interstitial oxygen near the Si(001)/SiO₂ interface (model 2), 5.7 Å into amorphous SiO₂ from interface 2, bonded to 1 O + 1 Si at charge 0 and to 2 Si at charge -2 by HSE06 (remark: one site in one model; a metastable level; this method missed its lab check) → thermodynamic charge-state transition energy (-1/-2) measured from the valence band top of amorphous SiO₂ 4.12 eV, EC − Et (-1/-2, a-SiO₂) 3.36 eV
polar Pca2₁ HfO₂ containing Gd on 6.25% of cation sites together with compensating O-site vacancies on 1.56% of O sites, (001)-oriented film at 0% epitaxial strain, biaxial, one Hf₃₀Gd₂O₆₃ special quasirandom structure, uniform switching in which polar layers become spacers and vice versa by HSE06 on r²SCAN+rVV10 geometries (remark: not checked against measurements) → barrier height for polarization switching 41.3 meV per formula unit